First-principles data

- triclinic MoNd2Te4O14 (P-1): DFT (r2SCAN) (remark: 4f moments left out) net spin moment 0.0 μ_B/atom
- Ba5IrPtIn (Ima2): DFT (r2SCAN) net spin moment 0.0 μ_B/atom
- α-silver antimony sulfide (C2/c): r²SCAN+rVV10 net spin moment 0.0 μ_B/atom
- CsAgUTeS2 (Cmcm): r²SCAN+rVV10 (remark: the magnetic order is undecided) net spin moment 0.3 μ_B/atom
- monoclinic W2Ta4C5 (C2/m): DFT (r2SCAN) net spin moment 0.0 μ_B/atom
- Pt3GaSi5 (P-1): DFT (r2SCAN) net spin moment 0.0 μ_B/atom
- Ca3PbSn4O12 (Pm): DFT (r2SCAN) net spin moment 0.0 μ_B/atom
- LiSr2Mg2ScN4 (P21/c): DFT (r2SCAN) net spin moment 0.0 μ_B/atom
- LaAc3O3(O2)3 (R3c): hybrid DFT (HSE06) net spin moment 0.0 μ_B/atom
- rhombohedral bismuth titanate (R-3): DFT (r2SCAN) net spin moment 0.0 μ_B/atom
- rock salt gallium(III) nitride: DFT (LDA) net spin moment 0.0 μ_B/atom
- monoclinic Sn2Ga4Cu3Ni8Ge2 (Pm): DFT (r2SCAN) net spin moment 0.0 μ_B/atom
- rhombohedral Al4MgN4 (R-3m): DFT (r2SCAN) net spin moment 0.0 μ_B/atom
- monoclinic InCu16La7O32 (P2): hybrid DFT (HSE06) net spin moment 0.0 μ_B/atom
- Nb2Si (P6222): DFT (r2SCAN) net spin moment 0.0 μ_B/atom
- cubic Cu24AgDy4Na3O32 (Im-3): r²SCAN+U (remark: 4f moments left out) net spin moment 0.0 μ_B/atom
- CsLaIr4Ge4 (P4/nmm): DFT-PBEsol net spin moment 0.0 μ_B/atom
- calcium-ferrite-type CaGa2O4: DFT (r2SCAN) net spin moment 0.0 μ_B/atom
- monoclinic InPt2Sr2 (C2/c): r²SCAN+rVV10 net spin moment 0.0 μ_B/atom
- monoclinic barium trititanate (C2/c): DFT (r2SCAN) net spin moment 0.0 μ_B/atom
- orthorhombic TaYSb2O7 (C222_1): DFT (r2SCAN) net spin moment 0.0 μ_B/atom
- tetragonal PZT 25/75 (I4mm): r²SCANh net spin moment 0.0 μ_B/atom
- monoclinic La13Cs11N2Se3S20 (Pm): r²SCANh net spin moment 0.0 μ_B/atom
- trigonal TiPbI6 (P-31c): r²SCAN+rVV10 net spin moment 0.0 μ_B/atom
- rhombohedral W6HfO12 (R-3): DFT (r2SCAN) net spin moment 0.0 μ_B/atom
- CsY2InSe4 (Pm): DFT (r2SCAN) net spin moment 0.0 μ_B/atom
- trigonal LiSr2S2O9H (P3_1): DFT-PBEsol net spin moment 0.0 μ_B/atom
- tetragonal ZrSr2GeO6 (I4/m): SCAN net spin moment 0.0 μ_B/atom
- LiZr3Zn4 (Im-3m): DFT (r2SCAN) (remark: the magnetic order is undecided) net spin moment 0.1 μ_B/atom
- triclinic CoFe9Mn3 (P1): DFT (r2SCAN) net spin moment 2.2 μ_B/atom
- rhombohedral Zr2Sc4LuCsN8 (R-3m): DFT (r2SCAN) net spin moment 0.0 μ_B/atom
- rhombohedral SrBa2Na6Te6 (R-3): r²SCAN+rVV10 net spin moment 0.0 μ_B/atom